compound & symmetry & case & functional & work function [eV] & measured \\
\hline
WMo6 (10-10) & R-3m & - & r2SCAN+D4 & 4.05 & - \\
W5Mo (100) & Cmmm & - & r2SCAN+rVV10 & 4.89 & - \\
Li3Al (221) & Pm-3m & - & r2SCAN & 2.99 & - \\
Fe3Zn (111) & Fm-3m & - & r2SCAN & 4.14 & - \\
HfNb4Mo (01-12) & P-3m1 & - & r2SCAN & 4.47 & - \\
Y3N2S (01-13) & P-3m1 & - & r2SCAN & 2.38 & - \\
TaSi2 (105) & I4/mmm & - & PBEsol & 4.36 & TaSi2 (P6222): work function 4.71 eV (298 K) \\
SrCu2Be & R-3m & (10-17) surface & r2SCAN & 3.12 & - \\